Computed values

Within PET-OMat-S (machine-learned potential), Pd$_3$Fe (P6$_3$/mmc, hexagonal) is found to have a lowest zone-centre optic mode frequency (negative when imaginary) of 31.17 cm-1.
Within mBEEF, La$_9$Rh$_2$Sn$_3$ (P$\bar{3}$m1, trigonal) (remark: doubtful: it includes the strain energy of another functional's geometry) is found to have a formation energy from the elements of -0.63 eV per atom.